r²SCAN+U gives La2 Mo1 O6 (I41/acd) a modulus of rigidity of 48 GPa and a modulus of elasticity in tension of 125 GPa. r²SCAN+rVV10 predicts that Cs2 Hf1 S4 (Pbca) has a modulus of rigidity of 13 GPa and a modulus of elasticity in tension of 34 GPa. r2SCAN predicts that inverse spinel CuFe2O4 (Imma) has a modulus of rigidity of 65 GPa and a modulus of elasticity in tension of 174 GPa. When CuFe2O4 (phase not stated) is measured, the Young's modulus is 150 GPa (298 K, approximate). r2SCAN gives Rh2CuBi6 (Cm) a modulus of rigidity of 16 GPa and a modulus of elasticity in tension of 43 GPa.